{"formula": "triclinic V6Rh7Bi7", "sg": "P1", "xc": "r2SCAN+rVV10", "site magnetic moment (max.) [μB]": 1.85, "Js [T]": 0.00}
{"formula": "SiO2", "sg": "R-3", "case": "(21-31) surface", "xc": "r2SCAN+rVV10", "specific surface energy [J/m2]": 0.73, "experimental value": "SiO2 (amorphous): mean surface energy 0.259 J/m² (296 K, surface in air, HF solution calorimetry)"}
{"formula": "orthorhombic FeCo2Sn3", "sg": "Cmmm", "xc": "r²SCAN", "formation energy per atom [eV atom⁻¹]": 0.06}
{"formula": "monoclinic BaCaPtAs2", "sg": "C2/m", "xc": "r²SCAN", "formation energy per atom [eV atom⁻¹]": -1.16}